Calculated properties

polar orthorhombic (Pca21) Hf0.5Zr0.5O2 with Al on 6.25% of the cation sites and H on 3.12% of the anion sites, unstressed, one Hf15Zr15Al2O62H2 SQS, uniform polarization inversion, SA-type oxygen displacement across the cation planes, Pbcm structure on the path; DFT-r2SCAN (remark: not checked against measurements); energy barrier to polarisation reversal, ΔE_b: 174.8 meV per formula unit; E_reversed − E_initial (dopants fixed in place): 33.1 meV per formula unit; spontaneous polarisation along c, taken as half the switched charge: 75.3 μC/cm²
wurtzite AlN with Zn on 16.7% of the cation sites and Hf on 16.7% of the cation sites, (0001) film at -2% biaxial strain, one quasi-random Al32Zn8Hf8N48 cell, uniform polarization reversal through the layered hexagonal structure; DFT-PBEsol (remark: not checked against measurements); energy barrier to polarisation reversal, ΔE_b: 420.7 meV per formula unit; E_reversed − E_initial (dopants fixed in place): -7.8 meV per formula unit; spontaneous polarisation along c, taken as half the switched charge: 131.3 μC/cm²
wurtzite AlN with Si on 6.25% of the cation sites and compensating vacancies on 2.08% of the cation sites, (0001) film at -1% biaxial strain, one quasi-random Al44Si3N48 cell, lowest unconstrained path found for polarization reversal in 48 formula units; HSE06 on r2SCAN+rVV10 geometries (remark: not checked against measurements); energy barrier to polarisation reversal, ΔE_b: 70.3 meV per formula unit
polar orthorhombic (Pca21) ZrO2 with Al on 6.25% of the cation sites, Si on 3.12% of the cation sites and compensating vacancies on 1.56% of the O sites, stress-free, one quasi-random Zr29Al2SiO63 cell, lowest unconstrained path found for polarization reversal in 32 formula units; DFT-r2SCAN (remark: not checked against measurements; the polar phase is strongly distorted); energy barrier to polarisation reversal, ΔE_b: 77.7 meV per formula unit
polar Pca2₁ phase of HfO2 with 6.25 cat.% Ca and compensating vacancies on 3.12% of O sites, (001) layer under equibiaxial strain of 0%, one Hf30Ca2O62 special quasi-random cell, domain-wall-free switching through Pbcm with oxygen displaced across the cation layers; DFT-PBEsol (remark: not checked against measurements); energy barrier to polarisation reversal, ΔE_b: 156.1 meV per formula unit; E_reversed − E_initial (dopants fixed in place): 0.0 meV per formula unit; spontaneous polarisation along c, taken as half the switched charge: 64.5 μC/cm²
wurtzite-type ZnO containing Hf at 2.08% of cation sites and charge-balancing cation vacancies at 2.08% of cation sites, zero stress, single Zn46HfO48 SQS, lowest-energy unconstrained switching path found, 48 f.u. reversed; r2SCAN+rVV10 (remark: not checked against measurements); energy barrier to polarisation reversal, ΔE_b: 56.3 meV per formula unit
polar orthorhombic (Pca21) HfO2 with Y on 6.25% of the cation sites and H on 3.12% of the anion sites, fully relaxed, one Hf30Y2O62H2 SQS, uniform switching through the tetragonal P4_2/nmc structure; r2SCAN+rVV10 (remark: not checked against measurements); energy barrier to polarisation reversal, ΔE_b: 78.7 meV per formula unit; E_reversed − E_initial (dopants fixed in place): 19.5 meV per formula unit; spontaneous polarisation along c, taken as half the switched charge: 50.0 μC/cm²
wurtzite-type AlN with calcium substituted on 12.5% and tin on 12.5% of the cation sites, stress-free, one Al36Ca6Sn6N48 SQS, homogeneous ferroelectric reversal along the path through the layered-hexagonal nonpolar reference; r2SCAN+rVV10 (remark: not checked against measurements); energy barrier to polarisation reversal, ΔE_b: 240.6 meV per formula unit; E_reversed − E_initial (dopants fixed in place): -10.2 meV per formula unit; spontaneous polarisation along c, taken as half the switched charge: 122.7 μC/cm²
polar orthorhombic (Pca21) Hf0.5Zr0.5O2 with La on 6.25% of the cation sites and Ta on 6.25% of the cation sites, (001) film at 0% biaxial strain, one quasi-random Hf14Zr14La2Ta2O64 cell, lowest unconstrained path found for polarization reversal in 32 formula units; HSE06 on r2SCAN+rVV10 geometries (remark: not checked against measurements; its saddle is one of uniform reversal); energy barrier to polarisation reversal, ΔE_b: 32.2 meV per formula unit
wurtzite-type ZnO containing La at 12.5% of cation sites and charge-balancing cation vacancies at 6.25% of cation sites, stress-free, one Zn39La6O48 SQS, homogeneous ferroelectric reversal along the path through the layered-hexagonal nonpolar reference; DFT-PBEsol (remark: not checked against measurements); energy barrier to polarisation reversal, ΔE_b: 142.8 meV per formula unit; E_reversed − E_initial (dopants fixed in place): 23.1 meV per formula unit; spontaneous polarisation along c, taken as half the switched charge: 83.3 μC/cm²
wurtzite GaN with Lu on 33.3% of the cation sites, (0001) film at 0% biaxial strain, one quasi-random Ga32Lu16N48 cell, lowest unconstrained path found for polarization reversal in 48 formula units; DFT (LDA) (remark: not checked against measurements); energy barrier to polarisation reversal, ΔE_b: 75.3 meV per formula unit
polar orthorhombic (Pca21) ZrO2 with Ga on 6.25% of the cation sites and compensating vacancies on 1.56% of the O sites, (111) film at +2% biaxial strain, one quasi-random Zr30Ga2O63 cell, uniform polarization reversal with oxygen crossing the cation planes, through Pbcm; DFT (LDA) (remark: not checked against measurements); energy barrier to polarisation reversal, ΔE_b: 155.5 meV per formula unit; E_reversed − E_initial (dopants fixed in place): 13.1 meV per formula unit; spontaneous polarisation along c, taken as half the switched charge: 79.0 μC/cm²